Computed values

We ran PBE on diantimony trioxide [No. 217] and found that its magnetization M is 0.00 μB per atom.
When Ti5Be2B4 [No. 44] is calculated with r2SCAN, the magnetization M is 0.00 μB per atom.
When TlFeCrF6 [P42/mmc] is calculated with r²SCAN+U, the theoretical density is 5.41 g/cm3.
We ran r²SCAN+U+rVV10 on Cu2CoI4 [No. 111] and found that its magnetization M is 0.00 μB per atom.